Sc4BiSe3 (space group Pmmm, no. 47), neutral Va_Se center (site 1 of 2), vs. pure elements, 32 atoms/cell | DFT-r2SCAN | energy of formation 4.31 eV
Ni9Zn2Sb (space group P4/mmm, no. 123), neutral Va_Sb center, vs. pure elements, 48 atoms/cell | MACE-MPA-0 (machine-learned potential) | energy of formation 2.61 eV
Bi2AsSe (space group R-3m, no. 166), neutral Va_Bi center, vs. pure elements, 28 atoms/cell | DFT-HSE06 (remark: doubtful: it includes the strain energy of another functional's geometry) | energy of formation -0.69 eV
MnRu2As (space group P4/mmm), neutral H interstitial, 32-atom cell, from the pure elements | BEEF-vdW (remark: doubtful: it includes the strain energy of another functional's geometry) | energy of formation 0.94 eV
Cu6InSi (space group Pmm2, no. 25), neutral Cu_Si center, vs. pure elements, 32 atoms/cell | optPBE-vdW (remark: doubtful: it includes the strain energy of another functional's geometry) | energy of formation 0.03 eV
Mg2Pt3Pd8 (space group P-1, no. 2), neutral Va_Pd center (next to 2 Mg, 8 Pd and 2 Pt), vs. pure elements, 26 atoms/cell | MACE-MPA-0 (machine-learned potential) | energy of formation 1.19 eV
Sc3ZnN (space group Imma), neutral Sc vacancy (13-fold site), 30-atom cell, from the pure elements | DFT-PBEsol | energy of formation 3.16 eV
Cd2ZnSSe2 (space group Pm, no. 6), neutral Va_Cd center (site 2 of 4), vs. pure elements, 48 atoms/cell | PET-OMat-S (machine-learned potential) | energy of formation 2.40 eV
Sc4GeC2Bi (space group P-6m2, no. 187), neutral Va_Ge center, vs. pure elements, 32 atoms/cell | PET-OMAD-S (machine-learned potential) | energy of formation 1.62 eV
CsAgF3 (space group Cmmm, no. 65), neutral Va_Cs center, vs. pure elements, 30 atoms/cell | DFT-HSE06 (remark: doubtful: it includes the strain energy of another functional's geometry) | energy of formation 5.02 eV
FrSbO3 (space group P-1, no. 2), neutral Va_O center, vs. pure elements, 30 atoms/cell | r²SCAN+D3(BJ)-ATM (remark: doubtful: it relaxed to a cell whose proportions differ from the given one's by over 8%) | energy of formation 3.77 eV
In4HgTe3 (space group P2/c), neutral In vacancy (next to 2 Hg and 4 Te), 32-atom cell, from the pure elements | DFT-HSE06 (remark: doubtful: it includes the strain energy of another functional's geometry) | energy of formation 0.35 eV
Ru2RhPt (space group P4mm, no. 99), neutral Va_Ru center (next to 4 Rh and 8 Ru), vs. pure elements, 32 atoms/cell | PET-OMAD-S (machine-learned potential) | energy of formation 2.73 eV
Ru3Rh2CoAl6 (space group Immm, no. 71), neutral Co_Ru center (site 2 of 2), vs. pure elements, 24 atoms/cell | DFT-PBEsol | energy of formation 0.14 eV
Hf4O (space group Pm-3m), neutral O vacancy, 40-atom cell, Hf-rich | vdW-DF3-opt1 (remark: doubtful: it includes the strain energy of another functional's geometry) | energy of formation 0.42 eV
BaCaMg (space group I4mm, no. 107), neutral Va_Ca center, vs. pure elements, 27 atoms/cell | PET-OMat-S (machine-learned potential) | energy of formation 1.00 eV
SrRuFeGe2 (space group I-4m2, no. 119), neutral Va_Sr center, vs. pure elements, 25 atoms/cell | DFT-PBEsol | energy of formation 3.56 eV
GaGe2Sb (space group I-42d, no. 122), neutral Va_Sb center, vs. pure elements, 32 atoms/cell | WC (remark: doubtful: it includes the strain energy of another functional's geometry) | energy of formation 2.81 eV
Nb13Au3 (space group Pmmm, no. 47), neutral Au_Nb center (site 3 of 6), 32-atom supercell, Nb-rich conditions | DFT-PBEsol | energy of formation 0.71 eV
ScMo2Al4 (space group I4/mmm, no. 139), neutral C_i center, vs. pure elements, 28 atoms/cell | LAK (remark: doubtful: it includes the strain energy of another functional's geometry) | energy of formation 1.62 eV
monoclinic NaOH (space group P2_1/m, no. 11), neutral Va_H center, vs. pure elements, 24 atoms/cell | WC (remark: doubtful: it includes the strain energy of another functional's geometry) | energy of formation 2.89 eV
YScRhNi (space group F-43m, no. 216), neutral Rh_Y center, vs. pure elements, 32 atoms/cell | MACE-MPA-0 (machine-learned potential) | energy of formation 1.29 eV
TiRhCu2 (space group P4/mmm, no. 123), neutral Va_Cu center, vs. pure elements, 32 atoms/cell | SevenNet-l3i5 (machine-learned potential) | energy of formation 0.84 eV
Ti2MoAl5 (space group P4/mmm), neutral Mo-on-Ti antisite (site 2 of 2), 32-atom cell, from the pure elements | DFT-PBEsol | energy of formation 0.45 eV
ZrVF6 (space group I4/mmm, no. 139), neutral Va_Zr center, vs. pure elements, 32 atoms/cell | DFT-r2SCAN (remark: doubtful) | energy of formation 9.71 eV
CsSnF2Br (space group Cm), neutral Li interstitial, 35-atom cell, from the pure elements | AM05 (remark: doubtful: it includes the strain energy of another functional's geometry) | energy of formation -0.56 eV
CaH2O2 (space group P2_1/c, no. 14), neutral Va_O center (5-fold site), vs. pure elements, 40 atoms/cell | DFT-HSE06 | energy of formation 4.07 eV
Sn4S3Se4Te (space group Pm, no. 6), neutral S_Se center (site 2 of 4), vs. pure elements, 24 atoms/cell | rVV10 | energy of formation -0.27 eV
WNi7 (space group P-6m2, no. 187), neutral W_Ni center (site 3 of 3), 24-atom supercell, W-rich conditions | DFT-PBEsol | energy of formation 0.61 eV
Sr3Pd8Au (space group C2/m, no. 12), neutral Au_i center, vs. pure elements, 36 atoms/cell | DFT-r2SCAN (remark: doubtful: a label or description may not fit the structure that was computed) | energy of formation 1.40 eV
Hf2V3Rh (space group R-3m, no. 166), neutral Rh_Hf center, vs. pure elements, 24 atoms/cell | DFT-HSE06 (remark: doubtful: it includes the strain energy of another functional's geometry) | energy of formation 0.88 eV
Ti3Fe (space group Cmcm, no. 63), neutral Va_Ti center (15-fold site), 24-atom supercell, Fe-rich conditions | DFT-r2SCAN | energy of formation 2.73 eV